Calculated properties

Within hybrid DFT (HSE06), a vacant Si site near the interface between a SiO₂ overlayer and Si₀.₇₅Ge₀.₂₅(110) constrained to the in-plane lattice of Si (6.7 Å from interface 1 on the Si₀.₇₅Ge₀.₂₅ side, at a site with 2 Ge and 2 Si nearest neighbours) (remark: one site in one model; this method missed its lab check) is found to have a vertical trap level above E_V of Si₀.₇₅Ge₀.₂₅, charge state 0 → -1 of 0.72 eV, a relaxation energy after the vertical transition from charge 0 to -1 of 0.18 eV, a vertical trap level above E_V of Si₀.₇₅Ge₀.₂₅, charge state -1 → 0 of 0.34 eV, a relaxation energy after the vertical transition from charge -1 to 0 of 0.21 eV and a configuration-coordinate difference ΔQ between the 0 and -1 charge states of 4.0 amu^½ Å.